Calculated properties

HSE06 run on Zr5NbC5 (C2/m) finished: DOS within ~0.4 eV of E_F = 0.262 states/eV per atom
PBEsol run on Pt2Si (P31m, trigonal), substitutional lead on the silicon site (9-fold site), substituted fraction x = 1/9 finished: DOS within ~0.4 eV of E_F = 0.196 states/eV per atom
r2SCAN run on TiNb7Al4C4 (P3m1, trigonal), substitutional germanium on the carbon site (site 2 of 4), x_Ge = 25% finished: DOS within ~0.4 eV of E_F = 0.440 states/eV per atom
LDA run on Ta5W6Mo (Immm, orthorhombic) finished: DOS within ~0.4 eV of E_F = 0.608 states/eV per atom
HSEsol run on WMo11 (Immm, orthorhombic) finished: DOS within ~0.4 eV of E_F = 0.446 states/eV per atom
r2SCAN+rVV10 run on SrPtAl2 (R-3m) finished: DOS within ~0.4 eV of E_F = 0.580 states/eV per atom
r2SCAN run on CoNi2Cu5 (Pm, monoclinic) finished: DOS within ~0.4 eV of E_F = 0.645 states/eV per atom, electron spin polarization in an energy window around E_F = -49.01 %, maximum atom-resolved spin moment = 2.017 Bohr magnetons
PBEsol run on Ti2FePt2CuAl2 (P-4m2) finished: DOS within ~0.4 eV of E_F = 0.527 states/eV per atom, electron spin polarization in an energy window around E_F = 20.44 %, maximum atom-resolved spin moment = 1.526 Bohr magnetons
BEEF-vdW run on Zr8N7 (C2/m), S substituting for N (site 4 of 4), 1 in 14 finished: DOS within ~0.4 eV of E_F = 0.392 states/eV per atom
PBEsol run on MoCu2Ru2Ni3 (Pmm2, orthorhombic) finished: DOS within ~0.4 eV of E_F = 1.118 states/eV per atom, shear modulus (VRH average) = 78.76 GPa, modulus of elasticity (Hill average) = 213.1 GPa, highest zone-center phonon frequency of the computed cell = 285.6 cm⁻¹, enthalpy of mixing ΔH_mix from the Pmm2 end members MoRu4Ni3 and MoCu4Ni3 = 37.94 meV per atom, Hill-averaged Poisson ratio = 0.353
r2SCAN run on PdWP2 (P63/mmc), C substituting for P, 1 in 16 finished: DOS within ~0.4 eV of E_F = 0.252 states/eV per atom
HISS run on FeCoSi (Pnma, orthorhombic), substitutional gallium on the silicon site, x_Ga = 12.5% finished: DOS within ~0.4 eV of E_F = 0.150 states/eV per atom, electron spin polarization in an energy window around E_F = 29.31 %, net magnetic moment of the simulation cell (spin only) = 33 Bohr magnetons, maximum atom-resolved spin moment = 3.146 Bohr magnetons
r2SCAN+rVV10 run on Ca2IrInN (P4/mmm, tetragonal), substitutional manganese on the iridium site, substituted fraction x = 1/6 finished: DOS within ~0.4 eV of E_F = 0.413 states/eV per atom, electron spin polarization in an energy window around E_F = 5.46 %, maximum atom-resolved spin moment = 3.040 Bohr magnetons
PBEsol run on Hf2Ni3CuAl2 (P3m1), neutral Al-on-Ni antisite (next to 3 Al, 4 Hf and 4 Ni), 32-atom cell finished: DOS within ~0.4 eV of E_F = 0.498 states/eV per atom
HISS run on SrIrSi (P4/nmm), neutral Si-on-Ir antisite, 24-atom cell finished: DOS within ~0.4 eV of E_F = 0.371 states/eV per atom
BEEF-vdW run on Mg5RhAg (P4/mmm, tetragonal), substitutional palladium on the rhodium site, substituted fraction x = 1/4 finished: DOS within ~0.4 eV of E_F = 0.424 states/eV per atom
HSE03 run on CuZnAs (F-43m, cubic), substitutional cadmium on the zinc site, substituted fraction x = 1/8 finished: DOS within ~0.4 eV of E_F = 0.201 states/eV per atom
PBEsol run on Co4ZnSi3 (R3) finished: DOS within ~0.4 eV of E_F = 0.683 states/eV per atom, electron spin polarization in an energy window around E_F = -24.70 %, maximum atom-resolved spin moment = 0.468 Bohr magnetons
SCAN+rVV10 run on Ta2MoN3 (P-62m, hexagonal), neutral vacancy on the nitrogen sublattice, cell size N_atoms = 36 finished: DOS within ~0.4 eV of E_F = 0.414 states/eV per atom
HISS run on Y4AlCl5 (P-1, triclinic) finished: DOS within ~0.4 eV of E_F = 0.242 states/eV per atom
rev-vdW-DF2 run on ScPdSi (P31m), Y substituting for Sc, 1 in 9 finished: DOS within ~0.4 eV of E_F = 0.545 states/eV per atom
vdW-DF2 run on PuRu3C (Pm-3m), Hf substituting for Pu, 25% Hf finished: DOS within ~0.4 eV of E_F = 1.021 states/eV per atom, electron spin polarization in an energy window around E_F = 60.34 %, net magnetic moment of the simulation cell (spin only) = 12.04 Bohr magnetons, maximum atom-resolved spin moment = 4.390 Bohr magnetons
LDA run on HfTa7C8 (P2/m) finished: DOS within ~0.4 eV of E_F = 0.302 states/eV per atom
r2SCAN+rVV10 run on SrPdSi (P213, cubic) finished: DOS within ~0.4 eV of E_F = 0.278 states/eV per atom
PBEsol run on Y2OsNiSi4 (Pm) finished: DOS within ~0.4 eV of E_F = 0.462 states/eV per atom
HISS run on Ti4MnCu (P4/mmm) finished: DOS within ~0.4 eV of E_F = 0.678 states/eV per atom
r2SCAN run on Sn7Ge6Si3 (P3m1, trigonal), neutral vacancy on the tin sublattice (site 6 of 7), cell size N_atoms = 48 finished: DOS within ~0.4 eV of E_F = 0.166 states/eV per atom
r2SCAN run on CaPtAs (P-6m2, hexagonal), neutral platinum antisite on the arsenic site, cell size N_atoms = 24 finished: DOS within ~0.4 eV of E_F = 0.467 states/eV per atom
PBEsol run on Ba8Sr6Ir (R-3, rhombohedral), substitutional potassium on the barium site (12-fold site), substituted fraction x = 1/16 finished: DOS within ~0.4 eV of E_F = 1.256 states/eV per atom
r2SCAN run on IrCoCu2Al6 (P3m1, trigonal), neutral copper antisite on the cobalt site, cell size N_atoms = 40 finished: DOS within ~0.4 eV of E_F = 0.224 states/eV per atom
PBEsol run on UBi2 (P4/nmm, tetragonal), substitutional magnesium on the bismuth site (5-fold site), x_Mg = 6.25% (remark: not the ground state) finished: DOS within ~0.4 eV of E_F = 2.402 states/eV per atom, electron spin polarization in an energy window around E_F = 78.43 %, net magnetic moment of the simulation cell (spin only) = 17.83 Bohr magnetons, maximum atom-resolved spin moment = 2.171 Bohr magnetons
PBEsol run on PtAuAg2 (Pmm2), neutral Ag vacancy (next to 6 Ag, 4 Au and 2 Pt), 32-atom cell finished: DOS within ~0.4 eV of E_F = 0.410 states/eV per atom